Computed values

Calculations on a surface O atom (bonded to H and Al, and to B of the adsorbate; 0.2 Å below the adsorbate-free surface's top heavy atom) beside intact adsorbed BH3 on a-Al2O3 with OH coverage of 7.2 nm⁻² (0.90 nm⁻² coverage) with r²SCAN+rVV10 (remark: one small patch, and a learned potential made the glass; the surface is metastable, as it has a lower form; a bond of the surface opens) yield an O–H bond length of 0.96 Å, an O–Al bond length of 1.82 Å and a length of the O-B bond to the adsorbed species of 1.58 Å.